Computed values

HSE06 gives Zr6InC (R-3) a DOS within ~0.4 eV of EF of 0.648 states/eV per atom.

r²SCAN+rVV10 gives monoclinic Sr3Au2In7 (C2/m, #12) a DOS within ~0.4 eV of EF of 0.401 states/eV per atom.

BLYP predicts that neutral oxygen at an interstitial site in cubic Ni4CuIn (F-43m, #216) (24-atom cell) (remark: not the ground state; doubtful) has a DOS within ~0.4 eV of EF of 0.931 states/eV per atom.

r2SCAN predicts that Ga substituting for Au in AuCu (Pmma) (1 in 16) has a DOS within ~0.4 eV of EF of 0.283 states/eV per atom.

r2SCAN gives tetragonal BaMg6Sn2 (P4/mmm, #123) a DOS within ~0.4 eV of EF of 0.295 states/eV per atom.

r²SCAN+D3(BJ)-ATM gives tetragonal Ag4Zn3 (I4/mmm, #139) (remark: doubtful) a DOS within ~0.4 eV of EF of 0.274 states/eV per atom.

PBEsol gives a neutral Sr vacancy in LiSr2Fe2N3 (C2/c) (32-atom cell) a DOS within ~0.4 eV of EF of 0.324 states/eV per atom, a spin polarization near EF of 3.54 %, a cell spin magnetic moment of 0.556 Bohr magnetons and a largest on-site spin moment of 1.623 Bohr magnetons.

optB88-vdW predicts that neutral hydrogen at an interstitial site in tetragonal Ca2Pt4NiGe3 (P-4m2, #115) (30-atom cell) has a DOS within ~0.4 eV of EF of 0.578 states/eV per atom.

HSE06 predicts that tetragonal ordered PtNi2Al2.75Ga0.25 (I4/mmm, #139) has a DOS within ~0.4 eV of EF of 0.299 states/eV per atom.

PBEsol+D3(BJ) predicts that Mg3Ag2Al7 (R-3m) has a DOS within ~0.4 eV of EF of 0.344 states/eV per atom.

WC predicts that lead replacing tantalum (11-fold site) in orthorhombic Ta5Si3 (Fmmm, #69) (1 in 20) has a DOS within ~0.4 eV of EF of 0.398 states/eV per atom.

AM05 predicts that YPd5Al (P4/mmm) has a DOS within ~0.4 eV of EF of 0.392 states/eV per atom.

optB88-vdW predicts that As substituting for Al (next to 4 Al and 8 Ni) in Ni5Al3 (Cmmm) (1 in 12) has a DOS within ~0.4 eV of EF of 0.491 states/eV per atom.

r2SCAN gives lead replacing silver in orthorhombic AgMnTiS4 (Imma, #74) (1 in 4) a DOS within ~0.4 eV of EF of 0.326 states/eV per atom, a cell spin magnetic moment of 0.005 Bohr magnetons and a largest on-site spin moment of 3.858 Bohr magnetons.

r²SCAN+SOC predicts that La2PdZn4Ga3 (P-4m2) has a DOS within ~0.4 eV of EF of 0.414 states/eV per atom.

PBEsol predicts that a neutral nitrogen vacancy defect (next to 6 Zr) in trigonal ordered Hf0.5Zr1.5N (P-3m1, #164) (36-atom cell) has a DOS within ~0.4 eV of EF of 0.741 states/eV per atom.